Calculated properties

Compound; Symmetry; Case; Method; Remark; Theoretical band gap [eV]; experiment
V2GaO6; C2/m, monoclinic; -; optPBE-vdW; -; 0.00; -
BaCu4P2; R-3m, rhombohedral; -; DFT-HSE06; -; 0.00; -
TaNbV2O6; R3, rhombohedral; spin-unpolarized; DFT-HSE06; -; 0.00; -
BaAlGeH; P3m1, trigonal; uniaxial strain ε = +1.5% along [0001]; GW (G0W0@PBE); doubtful: the step to a band edge, which was taken from another method's bands, may not hold here; 1.13; -
GaBN2; P-6m2, hexagonal; under 4 GPa pressure; QSGW; -; 3.30; -
CeNi; Cmcm, orthorhombic; uniaxial ε_[010] = +1%, ε_⊥ = 0; HISS; -; 0.00; unstrained CeNi (Cmcm): band gap = 0 eV (a metal, no gap)
CsNa2Bi; Pmmn, orthorhombic; in the RbNa2Bi lattice; DFT-r2SCAN; -; 0.51; -
Ag2InF5; Cmcm; -0.5% biaxial strain in the (010) plane; DFT (LDA); -; 0.82; -
BiNbO4; I41/a; -; DFT-HSE06; -; 4.14; BiNbO4 (phase not stated): band gap = 2.6 eV
Pb4Cd2TeSSe4; C2; -0.8% biaxial strain in the (100) plane; DFT-r2SCAN; -; 0.51; -
InGa2TeSe2; P3m1, trigonal; under 2 GPa pressure; MVS; -; 1.13; -
Mo3Rh; Pm-3n; -0.75% biaxial strain in the (110) plane; BEEF-vdW; -; 0.00; -
NOClF4; I4cm; at 2 GPa; r²SCAN+D3(BJ); -; 2.42; -
LaCoSn6; P4/mmm, tetragonal; under 0.5 GPa pressure; DFT-HSE06; -; 0.00; -
GaNbO4 (gallium niobate); P1, triclinic; P1 atomic arrangement with 62% mixed pairs; DFT-PBEsol; doubtful: it relaxed to a cell whose proportions differ from the given one's by over 8%; 2.14; -
Y3PdIn5; P-62m, hexagonal; uniaxial strain ε = +0.75% along [1-100]; AM05; -; 0.00; -
FeSCl7; P1, triclinic; -; TPSSh; -; 2.59; -
WSnPtS6; P3m1, trigonal; in the VSnPtS6 lattice; HSE12s; -; 0.00; -
AgNi2IO6; R3, rhombohedral; -2% biaxial strain parallel to (0001); DFT-HSE06; not the ground state; 2.14; -
BaCrS2; P4/nmm, tetragonal; -1.5% biaxial strain parallel to (001); DFT-PBEsol; -; 0.00; -
K2NiH4; I4/mmm; -; MS0; -; 0.00; -
In2O2ClBr; Pmm2, orthorhombic; in the Tl2O2ClBr lattice; SCAN+rVV10; -; 2.40; -
Y3Ni4Ge4; Immm, orthorhombic; -; MS-PBEl; -; 0.00; -
Li2HPS4; P1, triclinic; -; r²SCANh; -; 3.58; -